## Zn2Bi6Te4Se2S5 (P-3m1, No. 164)
r²SCAN+rVV10 results
G: 18 GPa
Young's modulus of elasticity: 47 GPa

## BeNiCoB (F-43m, No. 216)
DFT-r2SCAN results
G: 132 GPa
Young's modulus of elasticity: 336 GPa

## VCoO4 (C2/m, No. 12)
r²SCAN+U results
G: 68 GPa
Young's modulus of elasticity: 181 GPa

## AlCoW8 (Cmmm, No. 65)
DFT-r2SCAN results
G: 142 GPa
Young's modulus of elasticity: 363 GPa

## Ruddlesden–Popper FeSr2O3F
r²SCAN+U results
G: 51 GPa
Young's modulus of elasticity: 133 GPa

## LiNaS (Pnma, No. 62)
DFT-r2SCAN results
G: 28 GPa
Young's modulus of elasticity: 69 GPa

## CsNa2Ba2H5Br2 (I4/mmm)
DFT-r2SCAN results
G: 17 GPa
Young's modulus of elasticity: 41 GPa

## Ti3W10C13 (P-6)
DFT-r2SCAN results
G: 219 GPa
Young's modulus of elasticity: 543 GPa

## Ti8C3N4 (R-3m, No. 166)
DFT-PBEsol results
G: 181 GPa
Young's modulus of elasticity: 440 GPa

## MoZn3N4 (Pbca, No. 61)
DFT-r2SCAN results
G: 58 GPa
Young's modulus of elasticity: 155 GPa

## Re3I5Cl4 (P21/m, No. 11)
DFT-r2SCAN results
G: 2 GPa
Young's modulus of elasticity: 6 GPa

## La5Bi3 (P63/mcm)
r²SCAN+rVV10 results
G: 28 GPa
Young's modulus of elasticity: 72 GPa

## inverse perovskite SnLa3N
DFT-PBEsol results
G: 46 GPa
Young's modulus of elasticity: 115 GPa

## LiMgB3C3 (R-3c)
DFT-r2SCAN results
G: 110 GPa
Young's modulus of elasticity: 268 GPa

## half-Heusler PbNiHf
DFT-r2SCAN results
G: 74 GPa
Young's modulus of elasticity: 186 GPa

## AlGaPt (F-43m, No. 216)
DFT-r2SCAN results
G: 31.8 GPa
Young's modulus of elasticity: 88.8 GPa

## Li3Y4Mg29 (P3m1)
DFT-r2SCAN results
G: 16 GPa
Young's modulus of elasticity: 41 GPa

## InSmSrSeS3 (Pnma, No. 62)
r²SCAN+rVV10 results
G: 35 GPa
Young's modulus of elasticity: 90 GPa

## Pt2Co (P63mc, No. 186)
DFT-r2SCAN results
G: 84 GPa
Young's modulus of elasticity: 224 GPa

## Rb3VSe3S (Pnma)
r²SCAN+rVV10 results
G: 10 GPa
Young's modulus of elasticity: 25 GPa

## Zn2Pd4Rh4CsAs4 (P4/mmm, No. 123)
r²SCAN+rVV10 results
G: 44 GPa
Young's modulus of elasticity: 114 GPa

## Fe3Mn3Si2 (R3m, No. 160)
DFT-r2SCAN results
G: 44 GPa
Young's modulus of elasticity: 120 GPa

## Sc4AsS3 (I4/mmm, No. 139)
r²SCAN+rVV10 results
G: 64 GPa
Young's modulus of elasticity: 159 GPa

## TaNaTe2 (P21/m, No. 11)
r²SCAN+rVV10 results
G: 30 GPa
Young's modulus of elasticity: 76 GPa